At the DFT (r2SCAN) level, the yttrium molybdenum germanide Y$_2$Mo$_3$Ge$_4$ (#62) shows a bulk elastic modulus of 148 GPa.

According to r2SCAN+rVV10, the lithium tin selenide LiSn$_2$Se$_3$ (#71) has a bulk elastic modulus of 52 GPa.